DFT results

C5H3N3OS (C2/c) | r2SCAN+rVV10 | electron mass 10° off the [10−1] direction 1.3 mₑ | electron effective mass along the b axis 1.8 mₑ | effective mass of electrons at an angle of 25° to the normal of the (100) plane 3.2 mₑ
CsK(ClO4)2 (R-3m) | r2SCAN | pressure derivative of the band gap 168 meV/GPa | calculated band gap volume deformation potential -2.71 eV | calculated dE_g^dir/d ln V -2.71 eV | modulus of hydrostatic compression 16.1 GPa